Simulation summary

KY$_{6}$Si$_{7}$ [Cmcm] by r2SCAN => enthalpy of formation -0.77 eV/atom
Ni$_{5}$O$_{2}$(OH)$_{4}$F$_{2}$ [P2/m] by r2SCAN+U => enthalpy of formation -1.39 eV/atom